hexagonal gallium nitride, complex of the beryllium interstitial and gallium-site boron, charge +1, spin 1/2, about Cs symmetry, nucleus: Ga with 4 N at 1.93 to 2.04 Å, 3.25 Å from the atom with the most spin, mean of 2 alike / DD-PBE0 on HSE06 geometries (remark: this charge is never the stable one) / e²qQ/h for ⁶⁹Ga: 18.3 MHz / ∫(ρ↑ − ρ↓) dV over the atom's Voronoi cell: 0.007 electrons